DFT results

Formula	Space group	Case	Functional	Remark	Result
diamond cubic Si	Fd-3m	Tl on Si's site, net spin 1 μB at charge 0 and 0 μB at charge -1	HISS	from an extrapolated curve; such barriers missed their lab check, and real ones can be far lower	Marcus capture barrier (electron capture at charge 0) 1.30 eV; classical capture barrier from the configuration-coordinate curves (hole capture at charge -1) 0.05 eV; Marcus capture barrier (hole capture at charge -1) 0.02 eV
diamond-cubic Ge	Fd-3m	N on Ge's site, net spin 0 μB at charge +1 and 1 μB at charge 0	r2SCAN meta-GGA	such barriers missed their lab check, and real ones can be far lower	Marcus capture barrier (electron capture at charge +1) 1.27 eV; classical capture barrier from the configuration-coordinate curves (hole capture at charge 0) 0.01 eV; Marcus capture barrier (hole capture at charge 0) 0.01 eV
monoclinic hafnium oxide	-	Hf vacancy (V_{Hf}), spin state with total moment 0 μB for defect charge 0 and 1 μB for defect charge -1	HSE06 hybrid DFT	a lower electronic state was found; the carrier changes its orbital on the way; one vibration describes it poorly; such barriers missed their lab check, and real ones can be far lower	Marcus capture barrier (electron capture at charge 0) 0.03 eV
wurtzite GaN	P63mc	Mn on Ga's site, net spin 3 μB at charge +1 and 4 μB at charge 0	r2SCAN meta-GGA	such barriers missed their lab check, and real ones can be far lower	Marcus capture barrier (electron capture at charge +1) 0.40 eV; Marcus capture barrier (hole capture at charge 0) 0.02 eV
alpha-alumina	#167	Os dopant on an Al site (Os_{Al}), spin state with total moment 2 μB for defect charge +1 and 1 μB for defect charge 0	HSE06 hybrid DFT	such barriers missed their lab check, and real ones can be far lower	Marcus capture barrier (hole capture at charge 0) 1.45 eV
alpha-quartz silica	-	Hf dopant on a Si site paired with the O vacancy (Hf_{Si}–V_{O}), M_tot = 0 μ_B at q = +2, M_tot = 1 μ_B at q = +1, metastable state at q = +1	r2SCAN meta-GGA	it has rearranged away from the named sites; one charge is never the lowest (negative U); an unsure charge correction; one vibration describes it poorly; from an extrapolated curve; such barriers missed their lab check, and real ones can be far lower	Marcus capture barrier (electron capture at charge +2) 0.17 eV; Marcus capture barrier (hole capture at charge +1) 0.56 eV
beta-silicon nitride	#176	N-on-Si antisite (N_{Si}), M_tot = 1 μ_B at q = 0, M_tot = 0 μ_B at q = -1, metastable state at q = 0	DD-r²SCAN	such barriers missed their lab check, and real ones can be far lower	Marcus capture barrier (hole capture at charge -1) 0.50 eV
zinc-blende Si0.5Ge0.5	#216	B dopant on a Ge site paired with the Si vacancy (B_{Ge}–V_{Si}), chemically ordered alloy, total spin moment of 1 μ_B in the 0 charge state and 2 μ_B in the -1 charge state	r2SCAN meta-GGA	the spin is unsure; such barriers missed their lab check, and real ones can be far lower	Marcus capture barrier (electron capture at charge 0) 0.77 eV; Marcus capture barrier (hole capture at charge -1) 0.13 eV